First-principles data

CaZrO3 (No. 63) by TASK → calculated band gap 4.4 eV
tetrataenite (NiFe), Ta dopant on a Fe site (Ta_Fe), substitution level 1/16 by r²SCAN → unit-cell edge length a 2.520 Å, lattice parameter c 3.567 Å, ⟨dNN⟩ (dopant site, 12-fold coordination) 2.569 Å, relative change in volume per atom 1.541 %
(10-10)-oriented Ti3Al surface (No. 194), 9.9-Å-thick slab by LDA → work function Φ 3.4 eV
stannite-type Cu2ZnGeTe4 by HSE (remark: doubtful: it includes the strain energy of another functional's geometry) → E_form -0.3 eV/atom
Zr4AuIn3 (No. 123), neutral vacancy on the In sublattice (V_In) (site 1 of 2), simulation box of 32 atoms by HISS → electronic DOS in a window of about ±0.4 eV centered on the Fermi energy 0.550 states/eV per atom
(10-10)-oriented Ni2Cu7 surface (No. 162), 15.0-Å-thick slab by r²SCAN → work function Φ 4.4 eV
Cu2CoSiO5 (No. 12) by AM05+U → net magnetization 0.6 μB per atom
(11-20)-oriented RbMgIrCl6 surface (No. 149), 9.4-Å-thick slab by HSE → mean NN distance 2.416 Å, film thickness (nucleus to nucleus) 9.143 Å, shortest nearest-neighbor distance 2.237 Å
La2O3 (No. 167), N dopant on an O site (N_O), substitution level 1/18 by PBEsol+D3(BJ) → calculated widest DOS gap near the Fermi level EF 2.720 eV, calculated energy separation between the highest filled and lowest empty states 0.231 eV; vs experimental value: undoped La2O3 (P-3m1): band gap 6.0 eV (approximate)
La8AuZn2 (No. 2), neutral Au-on-Zn antisite (Au_Zn), simulation box of 33 atoms by HSE → electronic DOS in a window of about ±0.4 eV centered on the Fermi energy 0.862 states/eV per atom
Sr4Au2O (No. 139) by TM (remark: doubtful: it includes the strain energy of another functional's geometry) → E_form -1.1 eV/atom
K3NaZn2Sn2 (No. 6), Ca dopant on a K site (Ca_K) (site 3 of 3), substitution level 1/12 by GGA-PBEsol (remark: doubtful) → ΔE_sub -0.3 eV
(001)-oriented Cu2ZrTe3 surface (No. 12), 21.4-Å-thick slab by LDA → electronic DOS in a window of about ±0.2 eV centered on the Fermi energy 0.091 states/eV per atom
ordered In0.875Ga0.125P (No. 42), neutral vacancy on the P sublattice (V_P) (site 4 of 4), simulation box of 32 atoms by r²SCAN → avg. 1NN radial relaxation around the defect (+ outward, − inward) -0.271 Å, largest host-atom relaxation distance 0.359 Å
PtIBrCl (C2) by r²SCAN → theoretical density 6.082 g/cc, mean NN distance 2.449 Å, unit-cell edge length a 6.565 Å, lattice parameter b 11.60 Å, lattice parameter c 12.85 Å, conventional-cell β 102.4 degrees
Mg4Sc5Au (P4/mmm), Ag substituting for Mg (8-fold site), 1 in 16 by WC (remark: doubtful: it includes the strain energy of another functional's geometry) → ΔE_sub -0.4 eV